Calculated properties

Within PBEsol+DMFT, monoclinic intermetallic TiCuAu8 in #12 is found to have a maximum long-time d-shell magnetic moment in the paramagnetic phase of 0.296 Bohr magnetons, a largest instantaneous d-shell magnetic moment of 1.677 Bohr magnetons and a quasiparticle mass enhancement 1/Z of 1.147.
Within GFN1-xTB (tight binding), orthorhombic Ge2Si3C3 in #38 is found to have a mean density of states in a window of roughly ±0.4 eV centred on E_F of 0.050 states/eV per atom.
Within DFT-LDA, a 2D slab of hexagonal niobium disulfide (NbS2) in #187 (3-layer-thick film) is found to have a workfunction of 6.36 eV.
Within DFT (r2SCAN), tetragonal intermetallic MnIn in #123 (remark: doubtful) is found to have a volume of 18.6 A^3/atom.
H substituting for O (site 3 of 9) in Cu3Mo2O9 in P-1 (1 in 18) was studied in vdW-DF-cx (remark: doubtful: the moment doesn't fit the electron count, so bands are partly filled on this k-mesh), where its total spin magnetic moment of the cell equals 3.854 Bohr magnetons and its largest local magnetic moment (spin contribution) equals 0.459 Bohr magnetons.
monoclinic intermetallic Sr2AgAl in #11 was studied in r2SCAN+D3(BJ)-ATM, where its volume equals 32.4 A^3/atom.
P_Al in chalcopyrite copper aluminum disulfide in #122 (1 out of 8) was studied in TM (remark: doubtful: it includes the strain energy of another functional's geometry), where its energy of substitution equals 3.99 eV.
Ga_Al^0 in tetragonal Ga4AlAs5 (gallium aluminum arsenide) in #119 (50-atom host supercell) was studied in DD-RSH-CAM, where its theoretical width of the largest electronic gap close to E_F equals 1.628 eV and its theoretical E_LUMO − E_HOMO equals 1.628 eV. As measured, Al0.2Ga0.8As (alloy, F-43m) has a band gap of 1.76 eV (film, low temperature, -400 mV bias, photocurrent onset).